DFT results

When AlGaMgO$_{4}$ (space group Imma, #74) (+1% isotropic strain within the (001) plane) is calculated with PBE, the longest Al–neighbour distance in the first coordination sphere is 1.968 Å and the out-of-plane strain ε$_{⊥}$ for the (001) orientation is -1.156 %.
We ran PBE on AlSc$_{5}$N$_{6}$ (space group C2/m, #12) (+3% isotropic strain within the (001) plane) and found that its longest Al–neighbour distance in the first coordination sphere is 2.242 Å and its out-of-plane strain ε$_{⊥}$ for the (001) orientation is -1.183 %.
When ordered In$_{0.5}$Al$_{0.25}$Ga$_{0.25}$As (space group Pm) (+1.5% [100] uniaxial strain) is calculated with PBEsol, the longest Al–neighbour distance in the first coordination sphere is 2.478 Å and the average transverse strain is -0.385 %.
We ran r2SCAN on Al$_{12}$NbTaTi$_{2}$ (space group Pmmm, #47) (+1% strain applied along the [100] axis) and found that its longest Al–neighbour distance in the first coordination sphere is 2.893 Å and its average transverse strain is -0.238 %.
When Al$_{3}$CuPtTi (space group Amm2, #38) (under 1.5 GPa pressure) is calculated with r2SCAN, the longest Al–neighbour distance in the first coordination sphere is 2.833 Å and the volumetric change is -0.995 %.
When Al2In2BiAs2Sb (space group Pmm2) (-1% uniaxial strain along [010]) is calculated with PBE, the longest Al–neighbour distance in the first coordination sphere is 2.740 Å and the average transverse strain is 0.341 %.
When AlAgSeS (space group I2$_{1}$2$_{1}$2$_{1}$, #24) (-3% isotropic strain within the (001) plane) is calculated with PBEsol, the longest Al–neighbour distance in the first coordination sphere is 2.384 Å and the out-of-plane strain ε$_{⊥}$ for the (001) orientation is 4.333 %.
We ran PBEsol on AlGaInSb$_{3}$ (space group Imm2, #44) (+1% isotropic strain within the (100) plane) and found that its longest Al–neighbour distance in the first coordination sphere is 2.694 Å and its out-of-plane strain ε$_{⊥}$ for the (100) orientation is -0.617 %.
We ran PBE on SrAl2HfO6 (space group Imm2) and found that its longest Al–neighbour distance in the first coordination sphere is 2.079 Å.
We ran PBEsol on LaYAl2O6 (space group Imm2) (-1.5% uniaxial strain along [001]) and found that its longest Al–neighbour distance in the first coordination sphere is 1.931 Å and its average transverse strain is 0.405 %.
When GaAlAsSb (space group Pmm2) (-1% biaxial strain in the (001) plane) is calculated with PBE, the longest Al–neighbour distance in the first coordination sphere is 2.651 Å and the out-of-plane strain ε$_{⊥}$ for the (001) orientation is 0.891 %.
We ran PBE on AlCu$_{2}$Sb (space group Pmn2$_{1}$, #31) (-1.5% strain applied along the [001] axis) and found that its longest Al–neighbour distance in the first coordination sphere is 2.654 Å and its average transverse strain is 0.675 %.
We ran r2SCAN on RuPtCu2Al8 (space group C222) (-2.25% biaxial strain in the (001) plane) and found that its longest Al–neighbour distance in the first coordination sphere is 3.339 Å and its out-of-plane strain ε$_{⊥}$ for the (001) orientation is 2.087 %.
We ran r²SCAN+D3(BJ) on AlB7N8 (space group Fmm2) and found that its longest Al–neighbour distance in the first coordination sphere is 1.651 Å.
We ran PBEsol on AlGaSc$_{2}$O$_{6}$ (space group Cm, #8) (+0.75% strain applied along the [100] axis) and found that its longest Al–neighbour distance in the first coordination sphere is 2.012 Å and its average transverse strain is -0.212 %.
We ran PBEsol on AlGa$_{2}$As$_{3}$ (space group Imm2, #44) (+1.6% isotropic strain within the (001) plane) and found that its longest Al–neighbour distance in the first coordination sphere is 2.474 Å and its out-of-plane strain ε$_{⊥}$ for the (001) orientation is -1.583 %.
We ran PBE on CuIn2Al3O8 (space group Cm) (-1.6% biaxial strain in the (001) plane) and found that its longest Al–neighbour distance in the first coordination sphere is 2.025 Å and its out-of-plane strain ε$_{⊥}$ for the (001) orientation is 1.757 %.
We ran PBE+D3(BJ) on AlB$_{7}$N$_{6}$P$_{2}$ (space group Cm, #8) (under 1.5 GPa pressure) and found that its longest Al–neighbour distance in the first coordination sphere is 1.746 Å and its volumetric change is -4.329 %.
We ran PBEsol on Al$_{2}$Zn$_{3}$Ge$_{3}$N$_{8}$ (space group Cmm2, #35) (+1.5% isotropic strain within the (001) plane) and found that its longest Al–neighbour distance in the first coordination sphere is 2.012 Å and its out-of-plane strain ε$_{⊥}$ for the (001) orientation is -2.031 %.
We ran PBEsol on InAl5Sb6 (space group C222) (+3.6% uniaxial strain along [100]) and found that its longest Al–neighbour distance in the first coordination sphere is 2.698 Å and its average transverse strain is -1.149 %.
When Al$_{4}$NiPt$_{2}$Co (space group Amm2, #38) is calculated with PBEsol, the longest Al–neighbour distance in the first coordination sphere is 3.198 Å.
We ran PBE on AlGa$_{6}$P$_{2}$As$_{5}$ (space group Cm, #8) (+0.5% strain applied along the [100] axis) and found that its longest Al–neighbour distance in the first coordination sphere is 2.480 Å and its average transverse strain is -0.142 %.
We ran PBEsol on AlGa$_{3}$N$_{4}$ (space group Amm2, #38) (-1% strain applied along the [010] axis) and found that its longest Al–neighbour distance in the first coordination sphere is 1.907 Å and its average transverse strain is 0.249 %.
When sillimanite (Al$_{2}$SiO$_{5}$) (+0.8% isotropic strain within the (100) plane) is calculated with r2SCAN, the longest Al–neighbour distance in the first coordination sphere is 1.947 Å and the out-of-plane strain ε$_{⊥}$ for the (100) orientation is -0.802 %.
When Al$_{2}$GaN$_{3}$ (space group Cm, #8) (-3.6% strain applied along the [100] axis) is calculated with PBE, the longest Al–neighbour distance in the first coordination sphere is 1.907 Å and the average transverse strain is 0.865 %.
When AlGa$_{4}$PAs$_{4}$ (space group Cm, #8) (+1.5% isotropic strain within the (001) plane) is calculated with PBEsol, the longest Al–neighbour distance in the first coordination sphere is 2.469 Å and the out-of-plane strain ε$_{⊥}$ for the (001) orientation is -1.098 %.
We ran PBE on Al$_{3}$InZn$_{2}$O$_{8}$ (space group Cm, #8) (-3% isotropic strain within the (010) plane) and found that its longest Al–neighbour distance in the first coordination sphere is 2.059 Å and its out-of-plane strain ε$_{⊥}$ for the (010) orientation is 3.217 %.
We ran PBEsol on Al$_{8}$Cu$_{3}$Co (space group C2, #5) (+1.5% isotropic strain within the (001) plane) and found that its longest Al–neighbour distance in the first coordination sphere is 3.214 Å and its out-of-plane strain ε$_{⊥}$ for the (001) orientation is -1.871 %.
We ran PBE on Al$_{3}$In$_{3}$As$_{2}$Sb$_{4}$ (space group Cm, #8) (+0.75% strain applied along the [001] axis) and found that its longest Al–neighbour distance in the first coordination sphere is 2.791 Å and its average transverse strain is -0.200 %.
We ran PBEsol on Al$_{4}$P$_{2}$AsSb (space group Pmm2, #25) (+3% strain applied along the [001] axis) and found that its longest Al–neighbour distance in the first coordination sphere is 2.627 Å and its average transverse strain is -0.958 %.
When Al$_{2}$B$_{4}$N$_{5}$P (space group Cm, #8) (under 0.5 GPa pressure) is calculated with r²SCAN+rVV10, the longest Al–neighbour distance in the first coordination sphere is 1.851 Å and the volumetric change is -1.403 %.
We ran LDA on Y$_3$In$_3$AlGaN$_8$ (space group Cm) (+1.2% [001] uniaxial strain) and found that its longest Al–neighbour distance in the first coordination sphere is 2.406 Å and its average transverse strain is -0.331 %.